First-principles data

* potassium azide (P4/mmm): DFT-r2SCAN directionally averaged hole effective mass (harmonic mean) 2.003 mₑ
* LiAg3TiSe4 (P-43m): DFT-r2SCAN directionally averaged hole effective mass (harmonic mean) 0.600 mₑ
* ordered NaInSi0.5Ge1.5O6 (P1): HLE16 (remark: doubtful) directionally averaged hole effective mass (harmonic mean) 4.646 mₑ
* ordered Cs0.5Rb0.5CaSb (P4mm): DFT-r2SCAN (remark: doubtful) directionally averaged hole effective mass (harmonic mean) 2.766 mₑ
* Ba4N2HI (R-3m): TASK directionally averaged hole effective mass (harmonic mean) 1.510 mₑ
* SnZn2Se3S (Cm): PBEsol+U directionally averaged hole effective mass (harmonic mean) 0.348 mₑ
* BiHgZn2I3 (Pm): TASK (remark: doubtful: the gap is so narrow that the bands may be inverted) directionally averaged hole effective mass (harmonic mean) 0.081 mₑ
* NiPb2F6 (P-3): r2SCAN+rVV10 directionally averaged hole effective mass (harmonic mean) 3.985 mₑ, maximum local spin moment 1.744 μ_B
* ZnAg2SiTe4 (I-4): DFT-r2SCAN directionally averaged hole effective mass (harmonic mean) 0.241 mₑ
* Pb2MgSSe2 (Imm2): DFT-PBEsol directionally averaged hole effective mass (harmonic mean) 0.210 mₑ, Voigt–Reuss–Hill shear modulus 27.01 GPa, polycrystalline Young's modulus (Hill) 70.15 GPa, νH 0.298, aggregate compressional wave velocity VP 3.665 km/s
* ordered Ba0.25Sr0.5Ca0.25S (Cmmm): r2SCAN+D3(BJ)+SOC directionally averaged hole effective mass (harmonic mean) 0.571 mₑ, formation energy referenced to the Cmmm phases of Sr3CaS4 and Ba3CaS4 -2.374 meV atom⁻¹
* CsAgSnCl6 (P312): SOGGA11 (remark: doubtful) directionally averaged hole effective mass (harmonic mean) 6.998 mₑ